Computed values

crystal, case, method, remark, result
amorphous W25O75, "Mn_W center, avg. over sites", DFT-HSE06, this method missed its lab check; a learned potential made the glass, "vertical defect level above Ev, charge state -2 to -1 0.41 eV; vertical charge transition level below the CBM, charge -2 to -1 3.44 eV; vertical defect level above Ev, charge state -3 to -2 1.00 eV; vertical charge transition level below the CBM, charge -3 to -2 2.80 eV; vertical defect level above Ev, charge state -4 to -3 1.52 eV; vertical charge transition level below the CBM, charge -4 to -3 2.22 eV"
amorphous Ta28.57O71.43, "Ag_i center, avg. over sites", DFT-HSE06, this method missed its lab check; a learned potential made the glass, "vertical defect level above Ev, charge state +2 to +1 2.25 eV; vertical charge transition level below the CBM, charge +2 to +1 2.63 eV"
amorphous SnO2, "Mn on Sn's site, mean over sites", DFT-HSE06, this method missed its lab check; a learned potential made the glass; only 2 of 6 sites gave a value, "vertical defect level above Ev, charge state 0 to +1 -0.10 eV; vertical charge transition level below the CBM, charge 0 to +1 2.38 eV"
amorphous Hf16.67Si16.67O66.67, "Ni_Si center, avg. over sites", DFT-HSE06, this method missed its lab check; a learned potential made the glass; only 3 of 6 sites gave a value; often inside a band, "vertical defect level above Ev, charge state -2 to -3 6.89 eV; vertical charge transition level below the CBM, charge -2 to -3 -0.94 eV"
amorphous Si42.86N57.14 (at.%), "Os_Si center, avg. over sites", DFT-HSE06, this method missed its lab check in oxides; a learned potential made the glass; only 1 of 6 sites gave a value, "vertical defect level above Ev, charge state +1 to +2 -0.17 eV; vertical charge transition level below the CBM, charge +1 to +2 4.65 eV"
amorphous Zr2Al2O7, "Cr on Al's site, mean over sites", DFT-HSE06, this method missed its lab check; a learned potential made the glass, "vertical defect level above Ev, charge state 0 to -1 5.08 eV; vertical charge transition level below the CBM, charge 0 to -1 0.22 eV; vertical defect level above Ev, charge state -1 to 0 2.10 eV; vertical charge transition level below the CBM, charge -1 to 0 3.18 eV"
amorphous Al50N50, "Se_Al center, avg. over sites", DFT-HSE06, this method missed its lab check in oxides; a learned potential made the glass, "vertical defect level above Ev, charge state +2 to +1 1.19 eV; vertical charge transition level below the CBM, charge +2 to +1 2.31 eV; vertical defect level above Ev, charge state +1 to 0 3.32 eV; vertical charge transition level below the CBM, charge +1 to 0 0.19 eV"
amorphous Hf33.33O66.67, "Ca_Hf center, avg. over sites", DFT-HSE06, this method missed its lab check; a learned potential made the glass, "vertical defect level above Ev, charge state -1 to -2 2.87 eV; vertical charge transition level below the CBM, charge -1 to -2 2.79 eV"
"O-Al glass (40 at.% Al, balance O)", "substitutional Bi on the Al site, mean of the individual site values", DFT-HSE06, this method missed its lab check; a learned potential made the glass; often inside a band, "vertical defect level above Ev, charge state +1 to +2 -0.20 eV"
amorphous Al42.86N14.29O42.86, "Ag_i center, avg. over sites", DFT-HSE06, this method missed its lab check in oxides; a learned potential made the glass, "vertical defect level above Ev, charge state 0 to +1 2.44 eV; vertical charge transition level below the CBM, charge 0 to +1 2.13 eV; vertical defect level above Ev, charge state 0 to -1 4.74 eV; vertical charge transition level below the CBM, charge 0 to -1 -0.04 eV; vertical defect level above Ev, charge state -1 to 0 2.10 eV; vertical charge transition level below the CBM, charge -1 to 0 2.47 eV"
amorphous Ti33.33O66.67, "Ni_Ti center, avg. over sites", DFT-HSE06, this method missed its lab check; a learned potential made the glass, "vertical defect level above Ev, charge state -2 to -1 0.43 eV; vertical charge transition level below the CBM, charge -2 to -1 3.81 eV"
amorphous Te33.33O66.67, "C_i center, avg. over sites", DFT-HSE06, this method missed its lab check; a learned potential made the glass; only 1 of 6 sites gave a value, "vertical defect level above Ev, charge state -1 to -2 3.16 eV; vertical charge transition level below the CBM, charge -1 to -2 0.71 eV; vertical defect level above Ev, charge state -2 to -1 1.43 eV; vertical charge transition level below the CBM, charge -2 to -1 2.45 eV"
amorphous ZrO2, "Cr on Zr's site, mean over sites", DFT-HSE06, this method missed its lab check; a learned potential made the glass; only 1 of 6 sites gave a value, "vertical defect level above Ev, charge state +2 to +1 2.80 eV; vertical charge transition level below the CBM, charge +2 to +1 2.44 eV"
amorphous La2O3, "Cu on La's site, mean over sites", DFT-HSE06, this method missed its lab check; a learned potential made the glass, "vertical defect level above Ev, charge state -1 to -2 3.77 eV; vertical charge transition level below the CBM, charge -1 to -2 1.01 eV"